First-principles data

compound; functional; shortest bond from adsorbate Si to surface Si [Å]; F-Si bond length within the adsorbate [Å]; Si-H bond length within the adsorbate [Å]
SiH2F on the mixed nickel/silicon-terminated NiSi (111) surface; rev-vdW-DF2; 2.35; 1.62; 1.49